First-principles data

Task: estimate the HSE06 with spin-orbit coupling where it matters, at 300 K result for NaBiSe2 in I41/amd.
Answer: HSE06 electron DOS mass 0.74 m₀